Simulation summary

Cu2WSe4 [I-42m] by an optimally tuned hybrid (PBE-based, with a spin-orbit correction) -> theoretical energy difference ΔEg between the smallest direct and fundamental band gaps using the optimally tuned (OT) hybrid 0.25 eV
Li3Cu2W4O16 [P1, #1] by r2SCAN+U -> theoretical energy band gap 0.74 eV